DFT results

| Formula | Symmetry | System | measured | Theory | Calculated electronic band gap [eV] |
|---|---|---|---|---|---|
| zinc-blende indium(III) phosphide | - | - | band gap = 1.34 eV (zinc blende, 300 K) | HSE06 hybrid DFT | 1.25 |
| AuCu2Cl3 | P-3m1, #164 | - | - | DFT (PBEsol) | 0.00 |
| cubic dimagnesium silicide | - | on the lattice of Mg2Ge | unstrained Mg2Si (cubic, Fm-3m): band gap = 0.77 eV | HSE06 hybrid DFT | 0.62 |
| Hf5CN4 | R-3m | - | - | MS2 | 0.00 |